[DFT (r2SCAN)] Ta₄MoSi₃ (I4/mcm): density ρ = 12.14 g/cm³, mean nearest-neighbour distance = 2.596 angstrom, a-axis lattice constant = 9.919 angstrom, length of lattice vector c = 5.029 angstrom, avg. NN distance at the Ta site (15 neighbors) = 2.956 angstrom
[rVV10] C₆H₆IAs (P2₁/m): theoretical direct gap E_g,dir = 2.377 eV
[MACE-MPA-0 (machine-learned potential)] CsZnF₃ (Pm3̄m): V/N = 16 Å³ per atom
[DFT (LDA)] hcp Ni (P6₃/mmc) (remark: doubtful): net spin moment = 0.6 μ_B/atom [experimental value: Ni (fcc, Fm-3m): saturation moment per atom 0.61 μB (298 K)]
[DFT (r2SCAN)] TaVIr₁₀ (Imm2), (001) plane strained biaxially by +3.6%: a-axis lattice constant = 8.565 angstrom, lattice constant b = 9.078 angstrom, length of lattice vector c = 4.651 angstrom, density ρ = 19.79 g/cm³, mean nearest-neighbour distance = 2.700 angstrom, shortest Ta–neighbor distance in the first coordination shell = 2.732 angstrom
[B3LYP] Cd₅Hg₂STe₆ (Cm): theoretical band gap E_g = 1.1 eV
[v2-sregTM] MnB₄ (Immm), (100) plane strained biaxially by +1.2%: near-Fermi-level density of states (DOS, window half-width ≈ 0.2 eV) = 0.119 states/eV per atom, spin polarization near E_F = -18.04 %, maximum atom-resolved spin moment = 0.620 μB
[N12-SX] Cs2NaAsF6 (Fm-3m): theoretical band gap E_g = 6.1 eV